Computed values

## Y2ScInGa2N6 (Cm)
r2SCAN results
harmonic mean of the directional hole effective masses: 0.624 m₀

## SnBiSbTe4 (R3m)
PBE results
remark: doubtful: the gap is so narrow that the bands may be inverted
harmonic mean of the directional hole effective masses: 0.063 m₀

## Hf2Zr4Ni3Pt3Ge6 (P-4m2)
r2SCAN results
harmonic mean of the directional hole effective masses: 0.466 m₀
mixing energy relative to Zr2NiPtGe2 and Hf2NiPtGe2 in the P-4m2 structure: 0.048 meV atom⁻¹

## BaPbHf2O6 (P4/mmm)
revPBE results
remark: doubtful
harmonic mean of the directional hole effective masses: 1.791 m₀

## Zr2SnSiO8 (I-4m2)
PBE results
harmonic mean of the directional hole effective masses: 3.528 m₀
shear modulus (VRH average): 63.33 GPa
Young's modulus (Voigt–Reuss–Hill average): 170.6 GPa
second-order elastic constant C11: 294.9 GPa
second-order elastic constant C12: 96.78 GPa

## GaAlPSb (R3m)
PBE results
remark: doubtful: the gap is so narrow that the bands may be inverted
harmonic mean of the directional hole effective masses: 0.133 m₀

## In2Al2SeS5 (C2)
PBEsol results
harmonic mean of the directional hole effective masses: 0.776 m₀
mixing energy relative to InAlS3 and InAlSe3 in the R32 structure: 12.29 meV atom⁻¹

## Cs4Ag3AuO4 (Fmm2)
PBEsol results
remark: doubtful
harmonic mean of the directional hole effective masses: 2.712 m₀

## double perovskite Ba2LiReO6 (Fm-3m)
PBEsol results
remark: doubtful
harmonic mean of the directional hole effective masses: 2.379 m₀

## B3P2N (Cmc2_1)
PBEsol results
harmonic mean of the directional hole effective masses: 0.550 m₀

## KNa3Ta2Nb2O12 (P-4m2)
PBE results
remark: doubtful
harmonic mean of the directional hole effective masses: 1.628 m₀

## ordered Cs0.75Rb0.25Au (Im-3m)
r2SCAN results
harmonic mean of the directional hole effective masses: 0.202 m₀
mixing energy relative to CsAu and RbAu in the Pm-3m structure: 5.552 meV atom⁻¹

## Mg2Cd2CaZnO6 (Cm)
LDA results
remark: doubtful
harmonic mean of the directional hole effective masses: 2.495 m₀

## Ca2ZnN2 (I4/mmm)
PBEsol results
harmonic mean of the directional hole effective masses: 0.763 m₀

## InGa2Al2P5 (Imm2)
PBEsol results
harmonic mean of the directional hole effective masses: 0.281 m₀
shear modulus (VRH average): 44.80 GPa
Young's modulus (Voigt–Reuss–Hill average): 113.6 GPa
Poisson's ratio from the Hill-averaged bulk and shear moduli: 0.268
Vickers hardness HV from an empirical formula: 6.764 GPa

## Ge2SSe (P21/m)
PBEsol results
harmonic mean of the directional hole effective masses: 0.558 m₀

## Al6AsP2Sb3 (Cm)
PBEsol results
harmonic mean of the directional hole effective masses: 0.215 m₀
shear modulus (VRH average): 34.35 GPa
Young's modulus (Voigt–Reuss–Hill average): 87.43 GPa
Γ-point frequency of the computational cell's topmost phonon branch: 405.6 cm⁻¹
mixing energy relative to Al2AsSb and Al2PSb in the R3m structure: -0.488 meV atom⁻¹

## SnZnSe2 (R3m)
r2SCAN+D3(BJ) results
harmonic mean of the directional hole effective masses: 0.379 m₀

## SrCaHfGeO6 (F-43m)
PBE results
harmonic mean of the directional hole effective masses: 1.209 m₀

## LaYNb2O8 (P2)
PBEsol results
harmonic mean of the directional hole effective masses: 1.879 m₀
mixing energy relative to YNbO4 and LaNbO4 in the P2/c structure: 11.92 meV atom⁻¹

## W3S5Se (Cm), two-dimensional crystal, 2 layers
PBE+D3(BJ) results
harmonic mean of the directional hole effective masses: 0.983 m₀

## Hf3S4Se2 (C2/m)
PBE+D3(BJ) results
harmonic mean of the directional hole effective masses: 0.273 m₀
shear modulus (VRH average): 27.29 GPa
Young's modulus (Voigt–Reuss–Hill average): 65.93 GPa

## ordered SnS1.5Se0.5 (Cm)
rev-vdW-DF2 results
remark: doubtful
harmonic mean of the directional hole effective masses: 0.544 m₀

## SiGe3C2O4 (C2)
PBE+D3(BJ) results
remark: doubtful
harmonic mean of the directional hole effective masses: 0.755 m₀

## Li4CdP2 (R-3m)
BLYP results
harmonic mean of the directional hole effective masses: 0.673 m₀
shear modulus (VRH average): 18.09 GPa
Young's modulus (Voigt–Reuss–Hill average): 45.27 GPa
second-order elastic constant C11: 66.25 GPa
second-order elastic constant C12: 11.00 GPa

## CsPbBrCl2 (P4/mmm)
PBE results
harmonic mean of the directional hole effective masses: 0.188 m₀

## Sc4AlInN6 (C2/m)
r2SCAN results
harmonic mean of the directional hole effective masses: 0.519 m₀
shear modulus (VRH average): 146.6 GPa
Young's modulus (Voigt–Reuss–Hill average): 357.8 GPa
mixing energy relative to Sc2AlN3 and Sc2InN3 in the Immm structure: 9.709 meV atom⁻¹
Poisson's ratio from the Hill-averaged bulk and shear moduli: 0.221
aggregate compressional wave velocity VP: 8.989 km s⁻¹

## MgZnSi2P4 (P2_1)
r2SCAN results
harmonic mean of the directional hole effective masses: 0.411 m₀

## ordered Na0.5Li0.5H (P4/mmm)
r2SCAN results
harmonic mean of the directional hole effective masses: 0.735 m₀
Γ-point frequency of the computational cell's topmost phonon branch: 1047 cm⁻¹
mixing energy relative to NaH and LiH in the Fm-3m structure: 58.42 meV atom⁻¹

## SnPtS4 (P2/m)
PW91 results
harmonic mean of the directional hole effective masses: 0.454 m₀

## Mg2CdZn3O6 (P31m)
PBE results
remark: doubtful
harmonic mean of the directional hole effective masses: 0.668 m₀

## Zn6SeTe5 (C2)
PBEsol results
harmonic mean of the directional hole effective masses: 0.187 m₀